First-principles data

cobalt nickel silicide (CoNiSi4) (C2/m) | DFT-LDA | near-Fermi-level density of states (DOS, window half-width ≈ 0.4 eV): 0.179 states/eV per atom
Y2Sc2InN5 (I4/mmm), (110) surface, 7.1 Å film | r2SCAN+rVV10 | electron affinity: 2.87 eV
Sn2GeSiO8 (Cmm2), (010) surface, 9.6 Å film | RPBE | calculated direct band gap: 0.346 eV
zinc silicon nitride (ZnSiN2) (P3m1), (11-20)-oriented surface, 4.6 Å slab | DFT (PBE) | calculated band gap: 1.12 eV
Zr3CN2(001) slab (I4/mmm), 6.9 Å slab | DFT (PBEsol) | vacuum work function: 2.42 eV
bismuth ruthenium iron oxide (Bi2RuFeO6) (R3), neutral lithium interstitial (Li_i), pure-element reservoirs, 30-atom supercell | DFT (PBE) (remark: not the ground state) | formation energy E_f: -0.59 eV
vacancy-ordered double perovskite Cs2MoCl6 (Fm-3m), neutral Cs interstitial, 36-atom cell | DFT (PBE) | net spin magnetization integrated over the cell: 9 μ_B | largest local magnetic moment (spin contribution): 1.574 μ_B
Al4P2S3, (11-20) film, about 8 Å thick (on the ordered crystal's own axes), with Te for the outermost S | r2SCAN+D3(BJ) | near-Fermi-level density of states (DOS, window half-width ≈ 0.2 eV): 0.385 states/eV per atom
CsCl-type ruthenium monosilicide (Pm-3m), arsenic atom occupying a silicon lattice site (As_Si), 1/16 substitution | DFT (PBEsol) | near-Fermi-level density of states (DOS, window half-width ≈ 0.4 eV): 0.189 states/eV per atom
Pd3Ni4Ge4Si (Fmm2) | DFT-LDA | near-Fermi-level density of states (DOS, window half-width ≈ 0.4 eV): 0.425 states/eV per atom
copper zinc hafnium sulfide (Cu2ZnHfS4) (I-4), neutral copper on the hafnium site (Cu_Hf), pure-element reservoirs, 32-atom supercell | MACE-MPA-0 (machine-learned potential) | formation energy E_f: 3.84 eV
magnesium cadmium zinc oxide (MgCdZn4O6) (P2/m), neutral cadmium on the zinc site (Cd_Zn) (site 2 of 2), pure-element reservoirs, 24-atom supercell | r2SCAN meta-GGA (remark: doubtful: it includes the strain energy of another functional's geometry) | formation energy E_f: 1.40 eV
magnesium lead oxide (MgPbO2) (P4/nmm), (100)-oriented surface, 9.6 Å slab | vdW-DF-cx | IP: 5.06 eV
In5N2P3 (Cm), ruthenium atom occupying an indium lattice site (Ru_In) (site 4 of 5), 1/15 substitution | r2SCAN meta-GGA | ΔE_sub: 0.34 eV
LaSc2RuO6 (R3), N substituting for O (3-fold site), 1 in 24 | r2SCAN meta-GGA (remark: doubtful: it includes the strain energy of another functional's geometry) | ΔE_sub: 2.79 eV
bismuth selenide (Bi2Se3), two-dimensional structure | PBE+D4 | IP: 5.92 eV
tantalum niobium nitride (Ta2NbN3) (P-6) | DFT (PBE) (remark: doubtful) | near-Fermi-level density of states (DOS, window half-width ≈ 0.4 eV): 0.117 states/eV per atom
magnesium zinc oxide (MgZnO2) (R-3m), (11-20)-oriented surface, 6.0 Å slab | r2SCAN meta-GGA | E_surf: 2.02 J m⁻²
Ti-Mo compound TiMo2 (Fmmm), (010)-oriented surface, 4.6 Å slab | DFT (PBE) | mean NN distance: 2.559 Å | slab thickness between the outermost nuclei: 2.330 Å | separation of the closest pair of atoms: 2.497 Å
cubic tin telluride(001) slab, 15.7 Å slab | DFT (PBEsol) | E_surf: 0.25 J m⁻²
SrTiO3 (R3m), Fe substituting for Ti, 1 in 7 | HSE06 hybrid DFT (remark: doubtful) | calculated max. energy gap near E_F: 2.445 eV [expt.: undoped SrTiO3 (perovskite): band gap 3.2 eV (approximate value)]
tin germanide (Sn2Ge3) (Cm) | DFT (PBEsol) | a-axis lattice constant: 22.18 Å | b lattice parameter: 4.252 Å | unit-cell edge length c: 6.014 Å | β (conventional cell): 105.7 degrees
hcp iron(10-10) slab, 12.8 Å slab | DFT (PBE) (remark: doubtful) | near-Fermi-level density of states (DOS, window half-width ≈ 0.2 eV): 1.779 states/eV per atom
Fe-Co-Ni compound FeCo4Ni (P3m1), gallium atom occupying a cobalt lattice site (Ga_Co) (site 4 of 4), +1% equibiaxial strain parallel to (0001), Ga doping level 6.25% | PW91 | near-Fermi-level density of states (DOS, window half-width ≈ 0.4 eV): 1.026 states/eV per atom | spin polarization around the Fermi energy: -52.05 % | net spin magnetization integrated over the cell: 35.36 μ_B | largest local magnetic moment (spin contribution): 2.443 μ_B
gallium aluminum phosphide (GaAlP2) (Pmc21), (010)-oriented surface, 13.4 Å slab | r2SCAN meta-GGA | IP: 5.76 eV
Hf2Sn2S3Te3Se2 (Pm) | PBE+D3(BJ) | near-Fermi-level density of states (DOS, window half-width ≈ 0.4 eV): 0.244 states/eV per atom | ΔE_mix vs. Pm Hf2Sn2S3Se5 and Pm Hf2Sn2S3Te5: 5.917 meV atom⁻¹
Bi2Sb2SeTe5, two-dimensional structure | DFT (PBEsol) | IP: 5.16 eV
Zr-Nb compound ZrNb2 (Fmmm), (010)-oriented surface, 19.7 Å slab | ADP (force field) | E_surf: 1.21 J m⁻²
CaC2-type lutetium dicarbide(100) slab, 5.3 Å slab | r2SCAN meta-GGA | near-Fermi-level density of states (DOS, window half-width ≈ 0.2 eV): 0.292 states/eV per atom
cadmium tin telluride (CdSnTe3) (R3m), antimony atom occupying a tin lattice site (Sb_Sn), 25% Sb doping | DFT (PBE) | near-Fermi-level density of states (DOS, window half-width ≈ 0.4 eV): 0.598 states/eV per atom
GaTeCl (Pnnm), two-dimensional structure, 1-layer-thick film | PET-OMat-S+D3(BJ) (machine-learned potential) | ΔH_f: -0.76 eV per atom
GaAl3N4 (P3m1), (11-20) surface, 7.9 Å film | HSE06@PBE | electron affinity: 2.97 eV